Calculated properties

At the PW91 level, ordered Cs0.25Rb0.75Cl (space group No. 221) (remark: doubtful: it includes the strain energy of another functional's geometry) shows an enthalpy of mixing ΔH_mix from the Fm-3m end members CsCl and RbCl of 8.304 meV per atom.